Q: What does r²SCAN give for oxygen vacancy with incorporated hydrogen near the interface between amorphous La2O3 and the amorphous SiO2 beneath it (0.5 Å into the a-La2O3 from interface 1) (remark: one site in one model; the defect moves or rebonds away from this site; a lower state of another sort isn't counted; a lower structure may be missing; the passivant doesn't stay bonded at the defect; a nearby site is lower; includes a wider rearrangement of the stack; an unsure charge correction; not checked against measurements)?
A: The E_bind (> 0 if bound) relative to interstitial H 3.5 Å into amorphous SiO2, EF at VBM (a-La2O3) is 0.76 eV.